DFT results

Crystal  Symmetry  System  Theory  Result
V₃S₄  P6₃/m  -  optB88-vdW  density of states within about 0.4 eV of the Fermi level 0.593 states/eV per atom
RuRhZnSn  F4̄3m  silver-on-zinc substitution (Ag_Zn), 1 in every 8 substituted  PBEsol  density of states within about 0.4 eV of the Fermi level 0.437 states/eV per atom
AuCuSn₂  P1̄  platinum-on-gold substitution (Pt_Au) (site 1 of 2), 1 in every 6 substituted  r2SCAN  density of states within about 0.4 eV of the Fermi level 0.324 states/eV per atom
Ru2CoAgAl4  R-3m  neutral Al vacancy (14-fold site), 32-atom cell  PBEsol  density of states within about 0.4 eV of the Fermi level 0.318 states/eV per atom
NbPd₉Ag₂  P4/mmm  gold-on-palladium substitution (Au_Pd) (site 1 of 4), 1 in every 18 substituted  HSE03  density of states within about 0.4 eV of the Fermi level 0.565 states/eV per atom
ordered Hf₀.₅Ti₀.₅Al  P4/mmm  zirconium-on-hafnium substitution (Zr_Hf), 1 in every 8 substituted  HSE06  density of states within about 0.4 eV of the Fermi level 0.558 states/eV per atom
ordered Ge₀.₅Si₆.₅C  Cm  neutral vacancy on the silicon sublattice (V_Si) (site 8 of 10), 32 atoms per supercell  HISS  density of states within about 0.4 eV of the Fermi level 0.086 states/eV per atom
L12 Fe3Ga  Pm-3m  Mg substituting for Fe, 1 in 24  r2SCAN  density of states within about 0.4 eV of the Fermi level 0.493 states/eV per atom; spin polarisation near the Fermi level -40.16 %; net spin moment of the cell 56.55 μB; largest spin moment on one atom 2.657 μB
Mn₃GeC  R3̄m  antimony-on-germanium substitution (Sb_Ge), 1 in every 7 substituted  PBEsol  density of states within about 0.4 eV of the Fermi level 0.740 states/eV per atom; spin polarisation near the Fermi level -28.31 %; net spin moment of the cell 18.79 μB; largest spin moment on one atom 0.883 μB
Pd12Au3Bi  P4/mmm  Li substituting for Pd (site 3 of 5), 1 in 24  r2SCAN+SOC  density of states within about 0.4 eV of the Fermi level 0.958 states/eV per atom
LuFe₂  P6₃/mmc  neutral hydrogen interstitial (Hᵢ), 36 atoms per supercell  PBEsol  density of states within about 0.4 eV of the Fermi level 0.979 states/eV per atom; spin polarisation near the Fermi level -2.09 %; net spin moment of the cell 32.12 μB; largest spin moment on one atom 1.706 μB
ThPtAl  P31m  -  r2SCAN+SOC  density of states within about 0.4 eV of the Fermi level 0.443 states/eV per atom
ScGeSe  P4/nmm  -  HISS  density of states within about 0.4 eV of the Fermi level 0.235 states/eV per atom
TiCu₉  C2/m  -  SG4  density of states within about 0.4 eV of the Fermi level 0.431 states/eV per atom
Mn₃FeCo₄  P4/mmm  neutral cobalt-on-iron antisite (Co_Fe), 32 atoms per supercell  r2SCAN+rVV10  density of states within about 0.4 eV of the Fermi level 0.594 states/eV per atom; spin polarisation near the Fermi level 56.47 %; net spin moment of the cell 69.22 μB; largest spin moment on one atom 3.258 μB
PtAu₃  Pmm2  cobalt-on-platinum substitution (Co_Pt), 1 in every 8 substituted  LDA  density of states within about 0.4 eV of the Fermi level 0.532 states/eV per atom; spin polarisation near the Fermi level -23.49 %; net spin moment of the cell 2.044 μB; largest spin moment on one atom 1.879 μB
Mg₃Zn₈Al  R3m  calcium-on-magnesium substitution (Ca_Mg) (next to 1 Al, 3 Mg and 12 Zn), 16.7% Ca doping  PBEsol  density of states within about 0.4 eV of the Fermi level 0.324 states/eV per atom
TaW3S5Se3  P3m1  -  GFN1-xTB (tight binding)  density of states within about 0.4 eV of the Fermi level 0.301 states/eV per atom
TaW₃S₈  Imm2  -  rev-vdW-DF2  density of states within about 0.4 eV of the Fermi level 0.237 states/eV per atom
Sc₃ZnAl₃Ge₂  P31m  gallium-on-germanium substitution (Ga_Ge), 1 in every 6 substituted  SCAN+rVV10  density of states within about 0.4 eV of the Fermi level 0.463 states/eV per atom
Pt12Ni3Cu  P4/mmm  -  r2SCAN  density of states within about 0.4 eV of the Fermi level 1.095 states/eV per atom; spin polarisation near the Fermi level -33.58 %; largest spin moment on one atom 0.969 μB
IrCo₄Ni  C2  -  PBEsol  density of states within about 0.4 eV of the Fermi level 1.371 states/eV per atom; spin polarisation near the Fermi level -25.77 %; largest spin moment on one atom 1.661 μB
RuB  P-6m2  -  AM05  density of states within about 0.4 eV of the Fermi level 0.311 states/eV per atom
LaY₅PSb₅  Cm  -  PBEsol  density of states within about 0.4 eV of the Fermi level 0.193 states/eV per atom; energy of mixing from La6PSb5 and Y6PSb5 in the C2/m structure 4.465 meV/atom